Q: What does PBEsol give for NaGeCl3 (No. 161) (+1.5% biaxial strain in the (0001) plane)?
A: The static dielectric constant is 7.2.

Q: What does WC give for Cu2CdSnTe4 (No. 121) (remark: doubtful: it includes the strain energy of another functional's geometry)?
A: The formation energy is -0.17 eV/atom.

Q: What does r²SCAN give for TaNb3As4P4 (No. 1)?
A: The volume is 17.2 Å³/atom.

Q: What does PBEsol give for Ru3PtAl4 (Pmmm)?
A: The lowest optical phonon at the zone centre (negative if imaginary) is 101.8 cm⁻¹.

In the lab, unstrained MgSe (zinc blende, F-43m) shows a band gap of 4.05 eV (300 K).
Task: estimate the DD-PBE0 result for wurtzite magnesium selenide (+1.5% uniaxial strain along [11-20]).
Answer: theoretical smallest direct gap 4.013 eV

Task: estimate the SevenNet-l3i5 (machine-learned potential) result for AgAl5 (P-1).
Answer: formation energy 0.01 eV/atom

Task: estimate the r²SCAN result for ZrTi5N6 (No. 123).
Answer: theoretical band gap 0.00 eV

Experiment gives CaSiO3 (phase not stated) a refractive index of 1.62.
Task: estimate the HSE06+BSE result for davemaoite (monocalcium silicate) (No. 221).
Answer: refractive index at 589 nm with excitons 1.966